Computed values

compound, symmetry, system, theory, harmonic mean of the directional hole effective masses [m0]
yttrium indium gallium nitride (YInGaN₃), C2/m, on the lattice of YInAlN3, PBEsol, 0.637